At the DFT-PBE level, HfTi3N4 [Cmmm] shows a heat of formation of -1.7 eV/atom.
According to PET-OMat-S (machine-learned potential), Rb2PdC2 [P-3m1] has a heat of formation of 0.0 eV/atom.